Crystal; Space group; System; Method; Remark; Result
ordered Zr0.5Ti0.5O2; I41/a; -; rigid-ion Morse (force field); doubtful: the cell and its end members may not have kept one structure; energy of mixing from ZrO2 and TiO2 in the P42/nmc structure -19.23 meV/atom
HfZrSnSe6; P312; sheet, 3-layer stack; PBE; doubtful; work function 5.7 eV